Computed values

Ti(cyclo[CCHCHCHCH])Cp adsorbed on Si-terminated C54-TiSi2(111) by rev-vdW-DF2 -> shortest bond from adsorbate Ti to surface Si 2.71 Å, shortest bond from adsorbate Ti to surface Ti 2.91 Å, shortest bond from adsorbate C to surface Si 1.94 Å, shortest bond from adsorbate C to surface Ti 2.46 Å, longest Ti-C bond length within the adsorbate 2.43 Å, longest C-C bond length within the adsorbate 1.46 Å
InGaZnO4 (amorphous, quench rate = 270 K/ps), O atom (of a hydroxyl; neighbours In at 2.15 Å (which has 5 O), In at 2.18 Å (6 O), In at 2.43 Å (7 O); H at 0.978 Å; 0.98 Å from the defect) at interstitial H (charge +1; as a hydroxyl; nearest metals In at 2.6 Å, In at 2.7 Å, In at 2.8 Å, Ga at 2.8 Å and Zn at 2.9 Å) by r²SCAN with half a core hole (remark: such values missed their lab check; a learned potential made the glass; includes a lasting rearrangement of the glass) -> shift of the onset of the O K-edge absorption (relative to the same atom without the defect) 2.02 eV, shift of the centroid of the O K-edge absorption (relative to the same atom without the defect) 1.31 eV
Ruddlesden-Popper Sr3Ti2O7 with 4 Ba for Sr in 2 formula units, lowest arrangement found, stress-free, space group Fmm2, the ideal Ruddlesden-Popper cell's axes a ≤ b, single domain at 0 K and fixed strain by r²SCAN+rVV10 with PBEsol's Born charges and ε∞ (remark: this method missed its lab check; functionals disagree over twofold along one direction; functionals disagree on whether it's polar; the cell is polar, so this may be a frozen ferroelectric's response) -> lowest principal static permittivity 27.4, middle principal static permittivity 117, highest principal static permittivity 210
a-Si3N4 with 4.3 NH2/nm² and 4.3 NH/nm², reaction N-H* + HfCl4 → N-HfCl3* + HCl at a full inhibitor layer of dichlorodimethylsilane (bound by SiMe2Cl2 + H* → SiC2H6Cl* + HCl; 2.6 per nm²), surface cell area 1.16 nm², p = 10 Pa by transition-state theory on HSE06-D3(BJ)//r²SCAN+rVV10 (remark: not checked against measurements; its edge-sharing tetrahedra may be unusually reactive; one patch of a glass that a learned potential made; the slab has a lower form; with estimated vibrations) -> Arrhenius activation energy of the reaction from the adsorbed state (250 °C) 1.20 eV, log10 of the rate constant of the reaction from the adsorbed state in s⁻¹ (250 °C) 1.6, log10 of the reverse rate constant in s⁻¹ (250 °C) 3.5, log10 of the rate constant of desorption of the gaseous product in s⁻¹ (250 °C) 12.8, log10 of the reaction probability per collision (250 °C) -10.6
aqueous reaction of HF with Si(NH2)2F–NHSiH3 (a molecular model of silicon nitride) to cleave the Si–N linkage, with 3 extra explicit water molecules and 1 M etchant, via an associative route by DLPNO-CCSD(T)/CBS//B3LYP-D4 plus ωB97M-V/SMD solvation (remark: this method missed its lab check; the change with temperature is unreliable; probably overstates the barrier, as another protonated group would leave first; another path, with a much lower barrier, may be taken instead; ωB97M-V's Si-N barriers are far below those from measured etch rates) -> log10 of the Eyring rate per bond in s⁻¹ (80 °C, 1 mol/L of etchant) 3.1
Ru(0001), with a quarter layer of O in hcp hollows (2×2), O atom (in C9H9O3Ru; bonded to C) of the adsorbed product of the step Ru(dmbd)(CO)3 → C9H9O3Ru* + H* (Ru(dmbd)(CO)3 dissociates at a C-H bond of one of the diene's methyls; dmbd = 2,3-dimethylbutadiene), coverage 0.99 per nm² by r²SCAN+rVV10 (remark: the product may have lower forms) -> bond length O-C 1.14 Å, height above the adsorbate-free surface's top heavy atom 3.3 Å
amorphous InZnO_x (In/Zn = 1/2), O vacancy (charge +1; the missing O was bonded to 2 In and 2 Zn; nearest metals In at 1.8 Å, Zn at 2.0 Å, In at 2.6 Å, Zn at 3.0 Å and Zn at 3.0 Å) by r²SCAN (remark: not checked against measurements; a learned potential made the glass; this form is never the stable one in HSE06) -> standard deviation of the whole ESR pattern from In, Ga and H hyperfine splittings 272.5 mT, standard deviation of the whole ESR pattern from In, Ga and H hyperfine splittings (without the nucleus that adds most) 4.7 mT, participation ratio of the spin (as a share of a cell of about 160 atoms) 0.060
clean Si(001)-2×1, band of the twist of SiH2 bonded to Ge and Si (mixed with the rock of SiH3 bonded to Si; one mode per cell) at the reacting site after the step Si2H6(g) → Si2H5* + H* (at neighbouring atoms of two dimers in one row (bare Si and bare Ge)), 2.4 nm² cell by r²SCAN+rVV10 (remark: not checked against measurements; this method's intensities are noisy on Si and Ge, and weak ones by twofold or more; the product may have lower forms) -> infrared intensity (per cell, field normal to the surface) 3.5 km/mol
single Cu adatom on Mo(110) with Co in a quarter of its top layer by GGA-PBEsol (remark: the same calculation in r2SCAN+rVV10 missed its lab check on metal adatoms; the added element's arrangement is assumed) -> adsorption energy from the free atom (negative if bound) -3.919 eV
wurtzite GaN in P63mc, interstitial Fe, charge +2, spin 2, about Cs symmetry, nucleus: Fe with 3 N at 1.93 to 2.08 Å and 6 Ga at 2.31 to 2.60 Å, part of the defect and with the most spin by r²SCAN on HSE06 geometries -> net spin on the atom (in its Voronoi cell) 3.293 electrons
the reaction CH2NH2* → CH2* + NH2* on Si-terminated PtSi(011) (axes b < a < c) by rev-vdW-DF2 (remark: this method missed its lab check) -> activation barrier from the adsorbed reactant 0.75 eV
third transition state in the aqueous cleavage of the Hf-O bond of Hf(OH)3-OY(OH)2(H2O) (a cluster model of doped or mixed HfO2) by HF with H3O⁺, 3 further explicit waters, etchant at 1 mol/L, its parts already together, a path on which the metal first binds the new group; at this point: Hf-O breaks by B3LYP-D4/C-PCM -> Hf-O distance (bond to the leaving group) 3.352 Å, magnitude of the imaginary frequency 51 cm-1